First-principles data

Task: estimate the HSE06+D3(BJ) result for an ultrathin sheet of NbSe₂IBr in P1̄, triclinic (4 layers).
Answer: electron band mass 1.52 mₑ

Q: What does DFT-PBEsol give for Tl₂PtBr₄ in P4/mmm, tetragonal?
A: The electron band mass is 0.56 mₑ.

Q: What does WC give for a sheet of Sn2HfF8 in C2/m (1 layer)?
A: The electron band mass is 0.91 mₑ.

Q: What does HSE06+D3 give for Zn₄TeSe₃ in R3̄m, rhombohedral?
A: The electron band mass is 0.23 mₑ.

Task: estimate the GLLB-SC result for Tl₂ZnSnS₄ in C2, monoclinic (remark: doubtful).
Answer: electron band mass 0.94 mₑ

Q: What does DFT-PBEsol give for Sr₂TeH₂ in C2/m, monoclinic (remark: doubtful: it relaxed to a cell whose proportions differ from the given one's by over 8%)?
A: The electron band mass is 0.37 mₑ.

Task: estimate the r2SCAN+rVV10 result for Ge₂SeTe in Pmc2₁, orthorhombic.
Answer: electron band mass 0.24 mₑ

Task: estimate the HLE16 result for RaSr₂F₆ in I4/mmm, tetragonal.
Answer: electron band mass 0.70 mₑ

Task: estimate the HISS result for an ultrathin sheet of WMoSSe₃ in P2/m, monoclinic (1 layer).
Answer: electron band mass 0.39 mₑ

Task: estimate the rSCAN result for MgZrO₃ (magnesium zirconate) in Pnma, orthorhombic.
Answer: electron band mass 1.11 mₑ

Q: What does DFT-PBEsol give for Cs₂SrSnGeSe₄ in Cm, monoclinic?
A: The electron band mass is 0.39 mₑ.

Task: estimate the HSE12 result for Cd₃HgSe₄ in Amm2, orthorhombic.
Answer: electron band mass 0.09 mₑ

Q: What does BEEF-vdW give for Ag₂HgSiOTe₂Se in Cm, monoclinic?
A: The electron band mass is 0.13 mₑ.

Q: What does DFT (r2SCAN) give for CdHgMg4S4Se2 in Pm?
A: The electron band mass is 0.19 mₑ.

Task: estimate the DFT (r2SCAN) result for Na₂LaSbTeS₃ in Pm, monoclinic (remark: doubtful).
Answer: electron band mass 0.32 mₑ

Q: What does HISS+SOC give for Ag₂SnSeTe₂ in Cmc2₁, orthorhombic?
A: The electron band mass is 0.10 mₑ.